The Mg-Li pair (Mg_{Al}–Li_{Al}) in wurtzite aluminum nitride (space group P6_3mc) (charge q = -1, electron spin 1, symmetry ≈ Cs) was studied in PBEsol on HSE06 geometries, where its combined contribution of all aluminum atoms to the net spin magnetisation equals 0.04 electrons, its combined contribution of all lithium atoms to the net spin magnetisation equals 0.06 electrons, its combined contribution of all magnesium atoms to the net spin magnetisation equals 0.01 electrons and its combined contribution of all nitrogen atoms to the net spin magnetisation equals 1.90 electrons.